formula  symmetry  case  method  remark  result
cubic MgCuAl4O8  F-43m  under uniaxial strain of -1% in the [001] direction  DFT (PBEsol)  -  volume 9.5 Å³ per atom
hexagonal Pt4GeV  P-6m2  -2.4% biaxial strain parallel to (0001)  DFT (r2SCAN)  -  net moment 0.30 μB per atom
ZrCrCSi  R3m  at 6 GPa  DFT (PBE)  -  mean Fermi velocity 2.199 10⁵ m/s
ordered W0.5Mo0.5S2  -  isolated sheet  HSE06@PBE  -  theoretical smallest direct gap 2.416 eV
triclinic CuTiF6  P-1  same cell size and shape as CuSnF6  DFT (PBEsol)  -  net moment 0.12 μB per atom
Janus SnSSe  P3m1  at 0.5 GPa  PBE0@PBE  -  theoretical smallest direct gap 2.607 eV
hexagonal HoB2  P6/mmm  +1% biaxial strain parallel to (0001)  PBE+U  -  mean Fermi velocity 6.049 10⁵ m/s; largest spin moment on one atom 3.981 μB; energy relative to the unstrained cell 2.662 meV/atom; mean in-plane stress, positive in tension 3.767 GPa
CaMgNb2P4  P4/mmm  -  WC  doubtful: it includes the strain energy of another functional's geometry  energy of formation -0.65 eV per atom
W2MoO9  Cmmm  -  SevenNet-l3i5 (machine-learned potential)  -  volume 15.6 Å³ per atom
tetragonal Hf4N3  I4/mmm  +1% biaxial strain parallel to (001)  rev-vdW-DF2  -  density of states within about 0.2 eV of the Fermi level 0.464 states/eV per atom
rhombohedral MgZnHf2O6  R3  same cell size and shape as MgZnGe2O6  DFT (PBEsol)  -  mean distance to the nearest neighbour 1.935 Å; mean distance from the Hf site to its 6 nearest neighbours 2.032 Å
rhombohedral In3ScO6  R3  same cell size and shape as In3AlO6  DFT (r2SCAN)  -  theoretical smallest direct gap 3.150 eV